DFT results

| formula | case | method | remark | binding energy relative to interstitial F 5.1 Å into amorphous Al2O3, bound positive, Fermi level at the amorphous Al2O3 valence band edge [eV] | fluorine binding energy with respect to interstitial F 5.1 Å into amorphous Al2O3 (positive = bound), Fermi level in the middle of the amorphous Al2O3 band gap [eV] |
|---|---|---|---|---|---|
| V_O with added F near the a-Al2O3/a-SiO2 interface | d_int = 1.2 Å (in a-Al2O3, from interface #1) | HSE06 | one site in one model; a nearby site is lower; a lower state of another sort isn't counted; includes a wider rearrangement of the stack; a lower structure may be missing; not checked against measurements | -0.26 | 1.87 |